First-principles data

- Ti3W3Al2 [R32, No. 155], (10-10) surface, 6.1 Å film: DFT-PBEsol mean density of states in a window of roughly ±0.2 eV centred on EF 0.928 states/eV per atom
- ScIn2N3 [P3m1, No. 156], (11-20) surface, 5.2 Å film: DFT-PBEsol E_vac − E_VBM 4.56 eV
- IrInO4 [I4_1md, No. 109], neutral missing indium atom (v(In)), 24-atom cell: SCAN mean density of states in a window of roughly ±0.4 eV centred on EF 0.579 states/eV per atom
- Cd3HgTe4 [P3m1], (11-20) surface, 6.9 Å film: DFT-PBEsol E_vac − E_VBM 5.38 eV
- Au2Ag2SnBi [I4mm, No. 107], (100) surface, 8.3 Å film: DFT (r2SCAN) calculated bandgap energy 0.00 eV
- MgAg2TiS4 [I-4], (100) surface, 14.1 Å film: DFT (r2SCAN) E_vac − E_VBM 6.18 eV
- Ba2CaS3 [Immm, No. 71]: DFT-PBEsol vt (polycrystal) 2.679 km/s, Debye temperature (elastic) 289.6 K
- epsilon-Fe5Al8, beryllium on the iron site (Be(Fe)) (12-fold site), 1 in 10: BEEF-vdW mean density of states in a window of roughly ±0.4 eV centred on EF 0.571 states/eV per atom, spin polarization near the Fermi level -52.61 %, total spin magnetic moment of the cell 12.32 μ_B, highest spin magnetic moment among all atomic sites 1.817 μ_B
- PbZrO3 [R-3c, No. 167]: hybrid DFT (HSE06) formation energy from the elements -2.58 eV per atom
- LiAgGa2S4 [I-42m], Ge substituting for Ga, 1 in 8: DFT (r2SCAN) (remark: doubtful) total spin magnetic moment of the cell 0.113 μ_B, highest spin magnetic moment among all atomic sites 0.023 μ_B
- MgYAu4Al2 [R-3m]: DFT (r2SCAN) unit-cell parameter a 4.457 Å, c-axis length 25.72 Å
- Ga2SSeTe [Cc, No. 9], (010) surface, 10.3 Å film: sX-LDA CBM depth below vacuum 4.44 eV
- WTiSi2C4 [P3m1, No. 156], (11-20) surface, 6.3 Å film: DFT (r2SCAN) average nearest-neighbour interatomic distance 1.874 Å, z_max − z_min of the slab's atomic positions 4.968 Å, shortest interatomic distance 1.770 Å
- Ta2AlRh5 [P4/mmm, No. 123], far pair: hybrid DFT (HSE06) mean density of states in a window of roughly ±0.4 eV centred on EF 0.235 states/eV per atom
- YZn2Ge2 [Cmcm, No. 63]: PET-MAD-S 1.6 (machine-learned potential) incompressibility 75 GPa
- Y2Au [Pnma, No. 62], (001) surface, 13.3 Å film: DFT (r2SCAN) calculated bandgap energy 0.00 eV
- chalcopyrite ZnSiAs2 [I-42d, No. 122], beryllium on the silicon site (Be(Si)), 1 in 8: hybrid DFT (HSE06) (remark: doubtful: it includes the strain energy of another functional's geometry) substitutional energy 1.50 eV
- YPd2Sn, (110)-oriented film, about 7 Å thick, with Rh for the outermost Pd: DFT-PBEsol work function φ 3.81 eV
- Nb3Ag2 [I4/mmm, No. 139]: PET-MAD-S 1.6 (machine-learned potential) volume per atom 17.7 A^3/atom
- Hf2TiVO8 [Pmmm, No. 47], neutral missing oxygen atom (Va(O)) (next to 1 Hf and 2 Ti), 36-atom cell: DFT-PBEsol mean density of states in a window of roughly ±0.4 eV centred on EF 0.345 states/eV per atom, spin polarization near the Fermi level 83.90 %, total spin magnetic moment of the cell 4.986 μ_B, highest spin magnetic moment among all atomic sites 1.222 μ_B
- Hf2TiSiO8 [Cmm2, No. 35], neutral missing oxygen atom (v(O)) (site 3 of 4), 24-atom cell, from the pure elements: DFT-PBEsol (remark: doubtful: the cell isn't fully relaxed) energy of formation 6.11 eV
- Cs2KRbTe4Se2 [Cm, No. 8]: DFT (r2SCAN) volume per atom 42.1 A^3/atom
- KAg2VO4 [I-42m, No. 121], (100) surface, 8.7 Å film: DFT (LDA) E_vac − E_VBM 5.72 eV
- Zn2Al7 [P-31m, No. 162], (10-10) surface, 12.7 Å film: HISS calculated bandgap energy 0.00 eV